Calculated properties

## Sn4AuPd (#123)
DFT (PBEsol) results
bulk elastic modulus: 86 GPa